Calculated properties

Compound & System & Theory & Remark & Initial-state O 1s binding-energy shift (relative to its element's mean in the defect-free film) [eV] & Initial-state O 1s binding-energy shift (relative to the same atom without the defect) [eV] \\
\hline
amorphous InGaZnO4 of low density (5.53 g/cm³) & O atom (bonded to 1 Ga and 3 Zn; 3.91 Å from the defect) at interstitial H (charge +1; as a hydroxyl; nearest metals Ga at 2.3 Å, Zn at 2.6 Å, Zn at 2.9 Å, Zn at 3.6 Å and Zn at 3.6 Å) & r2SCAN & not checked against measurements; a learned potential made the glass; includes a lasting rearrangement of the glass; without the cell's charged background, about 0.2 eV higher per unit of positive charge; with the core hole its sign may differ & 0.43 & -0.06 \\